When chalcopyrite silver aluminum selenide is calculated with Boltzmann equation in r²SCAN, the ratio of coherence conductivity κc to total lattice thermal conductivity κL at room temperature (BTE with the r2SCAN functional) is 15.00 %, the lattice thermal conductivity anisotropy ratio κ_max/κ_min at room temperature (BTE, r2SCAN) is 1.25, the lowest directional κL at room temperature (r2SCAN, phonon BTE) is 0.72 W/(m K), the average phonon broadening relative to mode frequency at room temperature from the BTE with the r2SCAN functional is 4.40 %, the lattice thermal conductivity (κxx + κyy + κzz)/3 at room temperature (r2SCAN, BTE) is 0.84 W/(m K) and the average lattice thermal conductivity at room temperature for a grain size of 20 nm (r2SCAN) is 0.53 W/(m K).
We ran Boltzmann equation in r²SCAN on MgCdGe2P4 [I-4] and found that its ratio of coherence conductivity κc to total lattice thermal conductivity κL at room temperature (BTE with the r2SCAN functional) is 0.54 %, its lattice thermal conductivity anisotropy ratio κ_max/κ_min at room temperature (BTE, r2SCAN) is 1.05, its lowest directional κL at room temperature (r2SCAN, phonon BTE) is 13.06 W/(m K), its average phonon broadening relative to mode frequency at room temperature from the BTE with the r2SCAN functional is 0.73 % and its average lattice thermal conductivity at room temperature (r2SCAN) is 13.5 W/(m K).
When AgIn₃Sb₂Te₂ [P4̄m2] is calculated with Boltzmann equation in r²SCAN+rVV10, the ratio of coherence conductivity κc to total lattice thermal conductivity κL at room temperature (BTE with the r2SCAN functional) is 3.08 % and the average phonon broadening relative to mode frequency at room temperature from the BTE with the r2SCAN functional is 2.69 %.
We ran Boltzmann equation in r²SCAN on Na₂O₃V [Pnma] and found that its ratio of coherence conductivity κc to total lattice thermal conductivity κL at room temperature (BTE with the r2SCAN functional) is 18.66 % and its mean fractional phonon linewidth ⟨Γ/ω⟩ at room temperature from r²SCAN is 3.8 %.
When GaNaTe₂ [I4/mcm] is calculated with Boltzmann equation in r²SCAN+rVV10, the ratio of coherence conductivity κc to total lattice thermal conductivity κL at room temperature (BTE with the r2SCAN functional) is 10.32 %, the lattice thermal conductivity anisotropy ratio κ_max/κ_min at room temperature (BTE, r2SCAN) is 3.72, the lowest directional κL at room temperature (r2SCAN, phonon BTE) is 0.56 W/(m K), the average phonon broadening relative to mode frequency at room temperature from the BTE with the r2SCAN functional is 5.47 % and the lattice thermal conductivity (κxx + κyy + κzz)/3 at room temperature (r2SCAN, BTE) is 1.07 W/(m K).
When corundum-type thallium(III) oxide is calculated with Boltzmann equation in r²SCAN, the ratio of coherence conductivity κc to total lattice thermal conductivity κL at room temperature (BTE with the r2SCAN functional) is 5.70 % and the average phonon broadening relative to mode frequency at room temperature from the BTE with the r2SCAN functional is 3.53 %.
When GeP₄SiZn₂ [I4̄] is calculated with Boltzmann equation in r²SCAN, the ratio of coherence conductivity κc to total lattice thermal conductivity κL at room temperature (BTE with the r2SCAN functional) is 0.30 %, the lattice thermal conductivity anisotropy ratio κ_max/κ_min at room temperature (BTE, r2SCAN) is 1.07, the lowest directional κL at room temperature (r2SCAN, phonon BTE) is 29.53 W/(m K), the average phonon broadening relative to mode frequency at room temperature from the BTE with the r2SCAN functional is 0.75 %, the lattice thermal conductivity (κxx + κyy + κzz)/3 at room temperature (r2SCAN, BTE) is 30.81 W/(m K) and the average lattice thermal conductivity at room temperature for a grain size of 20 nm (r2SCAN) is 3.3 W/(m K).
When Ca6HfO8 [Fm-3m] is calculated with Boltzmann equation in r²SCAN, the ratio of coherence conductivity κc to total lattice thermal conductivity κL at room temperature (BTE with the r2SCAN functional) is 4.75 %, the lattice thermal conductivity anisotropy ratio κ_max/κ_min at room temperature (BTE, r2SCAN) is 1.00, the lowest directional κL at room temperature (r2SCAN, phonon BTE) is 7.53 W/(m K), the average phonon broadening relative to mode frequency at room temperature from the BTE with the r2SCAN functional is 1.76 %, the lattice thermal conductivity (κxx + κyy + κzz)/3 at room temperature (r2SCAN, BTE) is 7.53 W/(m K) and the average lattice thermal conductivity at room temperature for a grain size of 20 nm (r2SCAN) is 2.81 W/(m K).